Simulation summary

- zircon-type hafnium silicate, complex formed by a Si vacancy and interstitial H, charge -3, atom: O with 2 Hf at 1.92 to 2.01 Å, 1.7 Å from the defect: r2SCAN ΔSCF (remark: such values missed their lab check) E_B(O 1s) − E_B(O 1s, perfect crystal) -3.25 eV, O 1s BE shift due to initial-state effects, relative to the perfect lattice -2.68 eV, final-state term of the O 1s CLS (referenced to the defect-free bulk) -0.57 eV